Relaxed structures from a DFT study of C on Al's site next to Mg on Al's site in Al2O3 (R-3c)

They can include metastable forms and reference structures, such as a clean host or a free molecule. Learned potentials proposed many of the starting structures, and made any amorphous part.

A periodic cell (Al74CMgO114), relaxed in DD-r2SCAN (32.2% exact exchange):
190
Lattice="4.7188 10.8976 -4.2966 7.0782 -9.5354 -4.2966 -11.797 -1.3622 -4.2966" pbc="T T T"
O -0.717 -1.47 -11.835
O 1.651 0.092 -11.787
O -0.924 1.356 -11.804
Al -0.006 0.002 -10.97
Al -0.006 -2.721 -10.505
Al -2.365 1.359 -10.493
Al 2.356 1.362 -10.467
O -3.791 -4.103 -9.681
O 0.913 -4.081 -9.668
O -1.644 -2.826 -9.671
O 3.073 -2.834 -9.68
O -4.019 -1.264 -9.663
O 0.715 -1.258 -9.673
O 5.451 -1.255 -9.675
O -1.456 -0.008 -9.674
O 3.282 -0.004 -9.672
O -4.013 1.243 -9.659
O 0.715 1.245 -9.669
O 5.449 1.248 -9.675
O -1.64 2.838 -9.668
O 3.085 2.839 -9.672
O -3.804 4.087 -9.663
O 0.915 4.09 -9.666
O -1.631 5.334 -9.666
O -1.604 -5.304 -9.65
Al -4.705 -5.467 -8.831
Al 0.021 -5.427 -8.801
Al -2.37 -1.351 -8.84
Al 2.355 -1.354 -8.83
Al 7.072 -1.377 -8.835
Al -4.727 2.726 -8.837
Al 0.007 2.72 -8.828
Al 4.715 2.716 -8.83
Al -2.346 6.782 -8.807
Al -4.724 -8.187 -8.388
Al 2.36 -4.077 -8.353
Al -4.755 -0.002 -8.36
Al 9.426 -0.003 -8.354
Al -2.359 4.074 -8.356
Al -2.355 -4.075 -8.348
Al 0.009 0.006 -8.343
Al 4.705 0.003 -8.34
Al 2.361 4.068 -8.339
Al -4.704 8.172 -8.321
O 3.821 -1.405 -7.563
O -0.772 1.475 -7.566
O 4.025 4.01 -7.563
O -0.908 -9.536 -7.509
O -3.084 -8.293 -7.502
O -5.429 -6.7 -7.517
O -0.726 -6.692 -7.514
O -3.263 -5.437 -7.512
O 1.445 -5.446 -7.515
O -5.437 -4.193 -7.522
O -0.721 -4.185 -7.508
O 3.97 -4.197 -7.52
O -3.1 -2.611 -7.526
O 1.627 -2.619 -7.514
O 6.371 -2.623 -7.526
O -0.925 -1.36 -7.517
O 8.53 -1.381 -7.525
O -5.719 -1.33 -7.509
O -3.117 -0.118 -7.531
O 1.642 -0.124 -7.537
O 6.354 -0.119 -7.514
O -5.485 1.469 -7.517
O 4.005 1.48 -7.538
O 8.703 1.462 -7.51
O -3.297 2.718 -7.523
O 1.432 2.722 -7.534
O 6.171 2.725 -7.514
O -5.451 3.978 -7.514
O -0.729 3.978 -7.514
O 8.694 3.971 -7.495
O -7.807 5.557 -7.523
O -3.082 5.552 -7.521
O 1.645 5.557 -7.507
O -5.636 6.811 -7.532
O -0.901 6.806 -7.517
O -3.07 8.054 -7.513
Al -7.065 -6.819 -6.685
Al -2.365 -6.811 -6.67
Al 2.365 -6.812 -6.678
Al -4.725 -2.73 -6.688
Al -0.001 -2.712 -6.676
Al 4.722 -2.747 -6.701
Al 9.439 -2.732 -6.688
Al -2.377 1.354 -6.697
Al 7.07 1.356 -6.681
Al 0.003 5.439 -6.677
Al -4.719 5.451 -6.679
Al 4.726 5.456 -6.697
Al -2.353 9.531 -6.667
Al -7.069 1.436 -6.624
Al 2.357 1.36 -6.519
Al 2.363 -9.544 -6.205
Al -4.712 -5.453 -6.206
Al 4.74 -5.469 -6.207
Al 0.001 -5.443 -6.189
Al -2.379 -1.372 -6.224
Al 2.37 -1.362 -6.233
Al 7.082 -1.377 -6.217
Al -4.71 2.735 -6.204
Al -0.009 2.707 -6.229
Al 4.716 2.73 -6.238
Al -2.357 6.809 -6.197
Al 2.366 6.814 -6.212
Al 7.089 6.798 -6.21
Al -7.041 -1.429 -6.149
Al -9.402 2.791 -6.114
O 3.143 0.037 -5.48
O 0.818 1.335 -5.488
O 3.125 2.697 -5.487
O 3.073 -8.071 -5.367
O 0.919 -6.813 -5.376
O -1.635 -5.553 -5.372
O 3.084 -5.563 -5.371
O -8.701 -3.985 -5.358
O -3.986 -3.976 -5.369
O 0.728 -3.963 -5.362
O 5.453 -3.987 -5.37
O -6.152 -2.759 -5.359
O -1.444 -2.71 -5.368
O 3.286 -2.734 -5.374
O -4.021 -1.476 -5.388
O 5.46 -1.503 -5.377
O -6.39 0.111 -5.402
O -1.689 0.095 -5.403
O -3.831 1.358 -5.377
O -6.355 2.625 -5.355
O -1.659 2.604 -5.379
O -3.998 4.199 -5.371
O 5.448 4.214 -5.378
O -1.44 5.45 -5.391
O 3.291 5.47 -5.37
O 0.741 6.682 -5.36
O 5.453 6.718 -5.376
O 3.092 8.292 -5.381
O 0.91 9.518 -5.374
O 5.593 -6.811 -5.311
O 7.862 -5.556 -5.337
O -8.674 -1.479 -5.337
O 0.738 -1.447 -5.342
O -8.531 1.376 -5.349
O 5.6 1.36 -5.344
O 0.737 4.156 -5.333
Al 4.667 -0.054 -4.632
Al -0.043 0.063 -4.643
Al 2.432 4.046 -4.62
Al 4.698 -8.159 -4.509
Al -2.346 -4.089 -4.537
Al 2.375 -4.086 -4.545
Al -9.445 -0.01 -4.466
Al -4.728 -0.001 -4.538
Al -2.355 4.092 -4.53
Al 4.728 8.187 -4.548
Al 2.354 -6.809 -4.059
Al -4.708 -2.734 -4.055
Al 0.022 -2.706 -4.056
Al 4.731 -2.743 -4.074
Al -2.363 1.354 -4.063
Al 0.003 5.422 -4.058
Al 4.724 5.458 -4.068
Al -7.085 1.369 -4.022
O -0.725 1.129 -3.266
O -0.976 4.148 -3.257
O 1.644 -5.321 -3.227
O -0.903 -4.071 -3.225
O 3.815 -4.087 -3.218
O -3.071 -2.83 -3.227
O 1.665 -2.802 -3.22
O -5.448 -1.255 -3.24
O -0.642 -1.24 -3.202
O 4.009 -1.242 -3.214
O -3.278 -0.016 -3.23
O 1.759 0.24 -3.181
O -5.444 1.246 -3.23
C 2.418 1.338 -3.225
O 3.716 1.311 -3.176
O 1.822 2.448 -3.237
O -3.084 2.816 -3.219
O 3.792 4.081 -3.209
O 1.647 5.221 -3.204
Al -2.347 -1.364 -2.395
Mg -0.021 2.708 -2.432
Al 2.426 -1.406 -2.33
Al -0.083 0.03 -1.854
O 0.941 -1.329 -1.114
O -1.677 -0.112 -1.059
O 0.742 1.402 -1.012

A periodic cell (Al74CMgO114, charge -1, net moment 1 μB), relaxed in DD-r2SCAN (32.2% exact exchange):
190
Lattice="4.7188 10.8976 -4.2966 7.0782 -9.5354 -4.2966 -11.797 -1.3622 -4.2966" pbc="T T T"
O -0.733 -1.474 -11.819
O 1.636 0.12 -11.818
O -0.924 1.36 -11.825
Al 0.001 -0.005 -10.979
Al 0.013 -2.719 -10.488
Al 2.354 1.347 -10.484
Al -2.364 1.366 -10.509
O -1.649 -5.345 -9.672
O -3.818 -4.086 -9.664
O 0.897 -4.132 -9.718
O -1.641 -2.837 -9.666
O 3.074 -2.849 -9.684
O -3.998 -1.254 -9.661
O 0.709 -1.239 -9.687
O 5.487 -1.24 -9.718
O -1.463 0.003 -9.666
O 3.286 0.005 -9.689
O -4.008 1.247 -9.667
O 0.688 1.287 -9.717
O 5.446 1.262 -9.669
O -1.644 2.84 -9.669
O 3.075 2.834 -9.658
O -3.805 4.089 -9.659
O 0.91 4.092 -9.664
O -1.621 5.342 -9.651
Al -0.006 -5.452 -8.834
Al -4.747 -5.435 -8.828
Al -2.353 -1.365 -8.828
Al 7.08 -1.36 -8.835
Al -4.727 2.727 -8.835
Al -0.008 2.727 -8.836
Al 4.716 2.726 -8.825
Al -2.361 6.806 -8.816
Al 2.357 -1.361 -8.65
Al -2.367 -4.093 -8.358
Al 2.347 -4.089 -8.377
Al -4.709 0 -8.355
Al 0.001 0.005 -8.383
Al 4.724 0.001 -8.387
Al 9.438 0 -8.357
Al -2.365 4.088 -8.354
Al 2.351 4.088 -8.35
Al -4.725 -8.168 -8.344
Al -4.72 8.171 -8.325
O 3.905 -1.362 -7.654
O 1.572 -2.691 -7.645
O 1.594 -0.012 -7.647
O -0.91 -9.527 -7.524
O -3.083 -8.273 -7.524
O -5.45 -6.689 -7.522
O -0.731 -6.708 -7.521
O 1.436 -5.466 -7.527
O -3.281 -5.449 -7.517
O -5.424 -4.182 -7.504
O -0.745 -4.212 -7.539
O 3.97 -4.179 -7.488
O -3.069 -2.612 -7.513
O 6.356 -2.608 -7.507
O -5.623 -1.359 -7.503
O -0.891 -1.358 -7.497
O 8.527 -1.364 -7.52
O -3.072 -0.112 -7.515
O 6.371 -0.105 -7.529
O -5.442 1.46 -7.515
O -0.732 1.484 -7.527
O 3.988 1.45 -7.495
O 8.713 1.47 -7.518
O -3.275 2.719 -7.52
O 1.436 2.734 -7.511
O 6.154 2.717 -7.515
O -5.439 3.964 -7.521
O -0.729 3.98 -7.514
O 3.977 3.958 -7.502
O 8.712 3.975 -7.513
O -7.813 5.555 -7.524
O -3.079 5.555 -7.516
O 1.631 5.561 -7.515
O -5.641 6.807 -7.52
O -0.908 6.808 -7.519
O -3.076 8.063 -7.522
Al -7.087 -6.799 -6.676
Al -2.361 -6.813 -6.679
Al 2.37 -6.814 -6.677
Al 0.071 -2.75 -6.745
Al -4.695 -2.712 -6.665
Al 9.438 -2.723 -6.684
Al 4.658 -2.631 -6.721
Al 2.312 1.295 -6.739
Al -7.08 1.358 -6.68
Al -2.351 1.368 -6.688
Al 7.076 1.36 -6.691
Al 4.724 5.421 -6.663
Al -4.719 5.453 -6.679
Al -0.007 5.45 -6.679
Al -2.368 9.536 -6.681
Al 2.362 -9.544 -6.208
Al -4.712 -5.443 -6.198
Al -0.004 -5.438 -6.209
Al 4.696 -5.431 -6.204
Al -7.077 -1.369 -6.176
Al -2.327 -1.355 -6.206
Al 7.071 -1.361 -6.213
Al -9.449 2.73 -6.202
Al -4.718 2.721 -6.21
Al 0.003 2.723 -6.214
Al 4.701 2.695 -6.206
Al -2.376 6.823 -6.187
Al 2.36 6.8 -6.205
Al 7.068 6.81 -6.239
C 2.38 -1.317 -5.565
O 3.078 -8.098 -5.369
O 0.899 -6.809 -5.365
O 5.63 -6.8 -5.37
O 3.107 -5.653 -5.401
O -1.644 -5.557 -5.369
O 7.78 -5.539 -5.37
O -3.975 -3.967 -5.368
O 0.627 -3.935 -5.405
O -6.151 -2.726 -5.358
O -8.712 -1.466 -5.352
O -3.979 -1.468 -5.371
O 5.442 -1.459 -5.351
O -6.355 0.108 -5.372
O -1.597 0.112 -5.368
O 5.613 1.337 -5.363
O -8.531 1.359 -5.379
O -3.794 1.352 -5.379
O 0.92 1.354 -5.358
O 3.071 2.532 -5.351
O -6.359 2.602 -5.375
O -1.628 2.616 -5.369
O -3.992 4.183 -5.37
O 0.72 4.19 -5.363
O 3.263 5.427 -5.368
O -1.447 5.453 -5.358
O 0.727 6.697 -5.366
O 5.432 6.684 -5.351
O 3.09 8.281 -5.381
O 0.927 9.529 -5.378
O -8.72 -3.974 -5.345
O 5.349 -3.92 -5.347
O -1.396 -2.66 -5.346
O 3.15 -2.417 -5.338
O 1.017 -1.403 -5.289
O 2.992 -0.088 -5.298
O 5.418 4.164 -5.346
Mg 2.355 -4.082 -4.583
Al 4.707 -8.167 -4.536
Al -2.336 -4.07 -4.537
Al -9.439 0.007 -4.516
Al -4.711 -0.001 -4.533
Al 0.019 0.026 -4.492
Al 4.747 -0.02 -4.489
Al -2.365 4.089 -4.527
Al 2.354 4.073 -4.534
Al 4.72 8.166 -4.524
Al 2.352 -6.789 -4.057
Al -7.074 1.364 -4.054
Al -2.354 1.365 -4.065
Al 4.716 5.445 -4.05
Al 0.025 -2.78 -4.019
Al -4.714 -2.727 -4.047
Al 4.733 -2.711 -3.993
Al 2.331 1.387 -4.015
Al -0.007 5.459 -4.049
O 1.62 -5.386 -3.159
O -0.921 -4.108 -3.208
O 3.842 -4.052 -3.169
O -3.071 -2.833 -3.224
O -5.436 -1.244 -3.231
O -0.693 -1.249 -3.24
O 4.007 -1.246 -3.175
O -3.258 -0.004 -3.231
O 1.452 0.03 -3.171
O 3.988 1.239 -3.232
O -5.433 1.251 -3.228
O -0.72 1.26 -3.212
O -3.075 2.829 -3.245
O 1.617 2.847 -3.209
O -0.925 4.105 -3.206
O 3.794 4.074 -3.224
O 1.631 5.339 -3.22
O 1.597 -2.802 -3.132
Al -2.344 -1.362 -2.392
Al -0.022 2.74 -2.366
Al 2.35 -1.365 -2.331
Al 0.007 0.01 -1.881
O -1.635 -0.108 -1.08
O 0.719 1.49 -1.062
O 0.907 -1.343 -1.038

A periodic cell (Al74CMgO114, charge +1, net moment 1 μB), relaxed in r2SCAN:
190
Lattice="4.7594 10.9914 -4.332 7.1392 -9.6175 -4.332 -11.8986 -1.3739 -4.332" pbc="T T T"
O -0.721 -1.476 -11.936
O 1.656 0.111 -11.91
O -0.93 1.37 -11.909
Al -0.006 -0.003 -11.065
Al -0.009 -2.747 -10.587
Al -2.388 1.373 -10.574
Al 2.378 1.37 -10.556
O 3.099 -2.862 -9.757
O 0.72 -1.265 -9.76
O 5.5 -1.264 -9.755
O -1.469 -0.005 -9.755
O 3.307 -0.01 -9.764
O 0.721 1.262 -9.755
O 5.503 1.252 -9.771
O -1.657 2.861 -9.761
O 3.108 2.866 -9.754
O 0.922 4.125 -9.752
O -1.646 5.382 -9.753
O -1.625 -5.342 -9.705
O -3.832 -4.123 -9.734
O 0.922 -4.115 -9.742
O -1.659 -2.843 -9.745
O -4.055 -1.27 -9.739
O -4.051 1.255 -9.743
O -3.833 4.121 -9.748
Al -4.749 -5.507 -8.913
Al 0.019 -5.469 -8.869
Al -2.392 -1.363 -8.909
Al 2.374 -1.373 -8.918
Al 7.142 -1.391 -8.911
Al -0.006 2.748 -8.908
Al 4.751 2.71 -8.933
Al -4.77 2.757 -8.905
Al -2.363 6.84 -8.876
Al -4.762 -8.254 -8.387
Al -2.377 -4.106 -8.411
Al 2.388 -4.117 -8.421
Al -4.794 0.005 -8.418
Al -0.004 0.005 -8.423
Al 4.759 -0.017 -8.425
Al 9.515 -0.006 -8.425
Al -2.385 4.113 -8.426
Al 2.365 4.119 -8.413
Al -4.743 8.245 -8.387
O -0.919 -9.613 -7.573
O -3.11 -8.357 -7.57
O -5.481 -6.758 -7.591
O -0.728 -6.745 -7.563
O -3.298 -5.5 -7.588
O 1.461 -5.488 -7.565
O 4.038 -4.251 -7.578
O -5.487 -4.228 -7.581
O -0.729 -4.218 -7.559
O 6.425 -2.653 -7.583
O -3.122 -2.627 -7.581
O 1.648 -2.643 -7.576
O -0.93 -1.364 -7.575
O 3.852 -1.419 -7.627
O 8.602 -1.378 -7.582
O -5.777 -1.335 -7.571
O -3.138 -0.114 -7.587
O 1.65 -0.134 -7.619
O 6.412 -0.123 -7.576
O -5.532 1.481 -7.572
O -0.772 1.489 -7.628
O 4.055 1.477 -7.638
O 8.79 1.479 -7.577
O -3.327 2.744 -7.588
O 1.46 2.746 -7.595
O 6.244 2.735 -7.587
O -5.499 4.012 -7.574
O -0.744 4.01 -7.601
O 4.027 4.015 -7.564
O 8.782 4.011 -7.58
O -7.871 5.62 -7.574
O -3.111 5.602 -7.584
O 1.662 5.613 -7.571
O -5.68 6.88 -7.589
O -0.911 6.86 -7.572
O -3.095 8.129 -7.579
Al 4.771 -2.764 -6.76
Al -2.397 1.374 -6.759
Al -7.132 -6.872 -6.739
Al -2.379 -6.864 -6.725
Al 2.379 -6.873 -6.737
Al -4.758 -2.751 -6.743
Al 0 -2.733 -6.737
Al 9.513 -2.741 -6.738
Al 2.358 1.319 -6.678
Al 7.16 1.347 -6.742
Al -7.127 1.468 -6.662
Al -4.764 5.499 -6.74
Al 0.001 5.475 -6.723
Al 4.762 5.539 -6.719
Al -2.369 9.613 -6.734
Al 2.39 -9.625 -6.26
Al -4.753 -5.491 -6.252
Al 4.747 -5.498 -6.257
Al -2.392 -1.371 -6.264
Al 2.395 -1.386 -6.287
Al 7.144 -1.392 -6.264
Al -0.02 2.748 -6.278
Al 4.861 2.74 -6.325
Al -4.754 2.763 -6.251
Al 2.395 6.877 -6.251
Al 7.157 6.864 -6.253
Al 0.003 -5.481 -6.232
Al -7.09 -1.449 -6.186
Al -9.464 2.843 -6.194
Al -2.378 6.866 -6.241
O 3.175 0.06 -5.55
O 3.188 2.666 -5.642
O -6.455 0.113 -5.452
O 0.851 1.367 -5.542
O 3.102 -8.132 -5.417
O 0.912 -6.872 -5.399
O 5.672 -6.878 -5.402
O 7.893 -5.653 -5.441
O -1.644 -5.603 -5.401
O 3.105 -5.609 -5.41
O -8.766 -4.005 -5.407
O -4.013 -4.008 -5.415
O 0.739 -3.985 -5.409
O 5.501 -4.03 -5.417
O -6.198 -2.786 -5.4
O 3.319 -2.756 -5.419
O -1.449 -2.717 -5.408
O -8.753 -1.473 -5.401
O -4.052 -1.483 -5.433
O 5.504 -1.518 -5.422
O 0.757 -1.442 -5.388
O -1.684 0.116 -5.425
O -8.614 1.399 -5.386
O -3.864 1.37 -5.42
O 5.645 1.369 -5.383
O -6.399 2.646 -5.373
O -1.684 2.626 -5.425
O -4.034 4.235 -5.41
O 0.628 4.226 -5.424
O 5.501 4.237 -5.421
O -1.48 5.507 -5.401
O 3.382 5.592 -5.436
O 0.75 6.75 -5.402
O 5.534 6.793 -5.411
O 3.129 8.388 -5.435
O 0.923 9.609 -5.419
Al 4.708 -0.06 -4.674
Al -0.015 0.086 -4.685
Al -2.357 -4.112 -4.566
Al 2.387 -4.113 -4.577
Al -4.772 -0.001 -4.582
Al -2.376 4.119 -4.583
Mg 2.393 4.118 -4.625
Al 4.774 8.25 -4.58
Al 4.732 -8.237 -4.549
Al -9.516 0.005 -4.514
Al 2.372 -6.859 -4.091
Al -4.744 -2.763 -4.082
Al 4.772 -2.763 -4.102
Al 0.025 -2.708 -4.093
Al -2.395 1.377 -4.105
Al 0.022 5.465 -4.089
Al 4.738 5.498 -4.088
Al -7.146 1.39 -4.046
O -0.9 -4.083 -3.268
O -3.092 -2.845 -3.255
O 1.679 -2.813 -3.251
O -5.489 -1.264 -3.273
O 4.037 -1.231 -3.25
O -3.296 -0.004 -3.256
O -5.49 1.257 -3.253
O -0.704 1.252 -3.251
O 3.673 1.382 -3.251
O 1.65 -5.366 -3.25
O 3.844 -4.116 -3.246
O -0.641 -1.191 -3.242
O 1.728 0.25 -3.213
C 2.374 1.375 -3.241
O 1.734 2.492 -3.207
O -3.109 2.85 -3.243
O -0.905 4.085 -3.24
O 3.851 4.135 -3.174
O 1.623 5.342 -3.16
Al -2.373 -1.37 -2.417
Al 2.45 -1.415 -2.351
Al -0.07 2.717 -2.349
Al -0.08 0.004 -1.861
O 0.954 -1.332 -1.122
O -1.686 -0.098 -1.074
O 0.718 1.456 -1.061

A periodic cell (Al74CMgO114, charge -1, net moment 1 μB), relaxed in r2SCAN:
190
Lattice="4.7594 10.9914 -4.332 7.1392 -9.6175 -4.332 -11.8986 -1.3739 -4.332" pbc="T T T"
O -0.739 -1.487 -11.917
O 1.651 0.121 -11.915
O -0.932 1.372 -11.922
Al 0.001 -0.005 -11.071
Al 0.013 -2.742 -10.572
Al -2.385 1.378 -10.593
Al 2.375 1.358 -10.568
O -1.663 -5.39 -9.752
O 0.904 -4.168 -9.799
O 3.101 -2.874 -9.764
O 5.535 -1.251 -9.799
O 0.715 -1.25 -9.767
O 3.314 0.005 -9.769
O 0.694 1.299 -9.799
O -3.851 -4.121 -9.743
O -1.655 -2.862 -9.746
O -4.032 -1.265 -9.74
O -1.476 0.003 -9.745
O -4.043 1.257 -9.747
O 5.493 1.273 -9.748
O -1.658 2.865 -9.749
O 3.102 2.858 -9.738
O -3.838 4.124 -9.738
O 0.918 4.127 -9.744
O -1.635 5.388 -9.73
Al -4.787 -5.482 -8.902
Al -0.005 -5.499 -8.909
Al -2.374 -1.377 -8.902
Al 7.141 -1.372 -8.91
Al -0.008 2.75 -8.911
Al 4.757 2.75 -8.9
Al -4.768 2.751 -8.91
Al -2.382 6.865 -8.891
Al 2.378 -1.373 -8.721
Al 0.001 0.005 -8.45
Al 4.764 0.002 -8.454
Al -4.766 -8.239 -8.41
Al -2.387 -4.128 -8.424
Al 2.367 -4.124 -8.444
Al -4.75 0 -8.422
Al 9.519 0 -8.424
Al -2.385 4.124 -8.421
Al 2.371 4.123 -8.416
Al -4.761 8.241 -8.392
O 1.586 -2.714 -7.71
O 3.939 -1.374 -7.719
O 1.608 -0.013 -7.713
O -0.918 -9.609 -7.586
O -3.109 -8.344 -7.586
O -0.737 -6.766 -7.583
O -5.496 -6.747 -7.584
O -3.309 -5.496 -7.578
O 1.448 -5.512 -7.589
O -5.469 -4.218 -7.565
O -0.751 -4.249 -7.602
O -3.095 -2.635 -7.574
O 6.411 -2.63 -7.569
O -5.671 -1.371 -7.565
O -0.898 -1.37 -7.558
O 8.601 -1.375 -7.582
O -3.098 -0.113 -7.577
O 6.426 -0.106 -7.591
O -5.489 1.473 -7.576
O -0.738 1.496 -7.59
O 4.021 1.462 -7.556
O 8.788 1.483 -7.58
O -3.303 2.742 -7.582
O 6.207 2.74 -7.577
O 1.448 2.757 -7.573
O -5.485 3.997 -7.583
O -0.735 4.014 -7.576
O 4.012 3.991 -7.563
O 8.787 4.01 -7.575
O -7.88 5.603 -7.586
O -3.106 5.603 -7.578
O 1.645 5.609 -7.576
O -5.69 6.865 -7.582
O -0.916 6.866 -7.581
O -3.103 8.132 -7.584
O 4.004 -4.213 -7.548
Al 0.073 -2.775 -6.804
Al 4.699 -2.652 -6.78
Al 2.33 1.304 -6.797
Al -7.148 -6.858 -6.733
Al -2.381 -6.872 -6.736
Al 2.391 -6.871 -6.734
Al -4.735 -2.735 -6.721
Al 9.52 -2.746 -6.741
Al -7.141 1.37 -6.737
Al -2.371 1.379 -6.746
Al 7.137 1.372 -6.748
Al -4.76 5.5 -6.736
Al -0.007 5.497 -6.736
Al 4.765 5.466 -6.72
Al -2.388 9.618 -6.738
Al 2.382 -9.625 -6.256
Al -0.004 -5.484 -6.258
Al 4.735 -5.476 -6.253
Al -2.346 -1.367 -6.254
Al 7.132 -1.373 -6.262
Al -4.758 2.744 -6.259
Al 0.003 2.747 -6.264
Al 4.74 2.717 -6.255
Al -9.531 2.753 -6.251
Al 2.38 6.859 -6.254
Al 7.129 6.869 -6.288
Al -4.752 -5.49 -6.246
Al -7.138 -1.381 -6.224
Al -2.397 6.881 -6.235
C 2.401 -1.33 -5.618
O 0.632 -3.969 -5.45
O 3.105 -8.167 -5.413
O 0.907 -6.867 -5.408
O 5.678 -6.859 -5.414
O 3.133 -5.702 -5.446
O -1.659 -5.605 -5.413
O 7.847 -5.587 -5.414
O -8.795 -4.008 -5.389
O -4.009 -4.001 -5.412
O 5.395 -3.953 -5.39
O -6.204 -2.749 -5.402
O -1.409 -2.684 -5.389
O 3.175 -2.439 -5.385
O -8.787 -1.479 -5.396
O -4.013 -1.481 -5.415
O 5.489 -1.473 -5.396
O -6.409 0.109 -5.416
O -1.611 0.114 -5.412
O 5.661 1.348 -5.407
O -8.604 1.371 -5.423
O -3.826 1.364 -5.423
O 0.928 1.366 -5.403
O -6.414 2.625 -5.419
O -1.642 2.639 -5.414
O 3.097 2.554 -5.395
O -4.027 4.219 -5.414
O 0.726 4.226 -5.407
O 5.464 4.199 -5.39
O -1.46 5.5 -5.402
O 3.291 5.474 -5.412
O 5.478 6.741 -5.395
O 0.733 6.754 -5.41
O 3.117 8.353 -5.425
O 0.935 9.612 -5.422
O 1.022 -1.415 -5.334
O 3.02 -0.085 -5.343
Al 4.747 -8.237 -4.576
Al -2.357 -4.105 -4.576
Mg 2.374 -4.117 -4.622
Al -9.52 0.007 -4.555
Al -4.752 -0.001 -4.572
Al -2.385 4.124 -4.566
Al 2.374 4.109 -4.573
Al 4.761 8.236 -4.563
Al 0.019 0.028 -4.53
Al 4.789 -0.021 -4.527
Al 2.372 -6.847 -4.088
Al -4.755 -2.751 -4.078
Al -7.135 1.376 -4.085
Al -2.374 1.377 -4.096
Al -0.008 5.506 -4.081
Al 4.757 5.492 -4.082
Al 0.025 -2.804 -4.05
Al 4.777 -2.736 -4.021
Al 2.352 1.4 -4.045
O -3.097 -2.857 -3.25
O -5.483 -1.254 -3.257
O -0.699 -1.26 -3.266
O -3.287 -0.004 -3.258
O 4.023 1.25 -3.258
O -5.48 1.262 -3.254
O -3.101 2.855 -3.272
O 1.634 -5.431 -3.185
O -0.928 -4.144 -3.234
O 3.875 -4.088 -3.196
O 1.611 -2.827 -3.158
O 4.042 -1.257 -3.201
O 1.465 0.031 -3.196
O -0.727 1.272 -3.238
O 1.63 2.872 -3.235
O -0.933 4.141 -3.233
O 3.826 4.109 -3.25
O 1.645 5.385 -3.247
Al -2.364 -1.374 -2.414
Al 2.37 -1.377 -2.353
Al -0.023 2.764 -2.387
Al 0.007 0.01 -1.894
O -1.649 -0.109 -1.089
O 0.725 1.503 -1.07
O 0.914 -1.354 -1.046
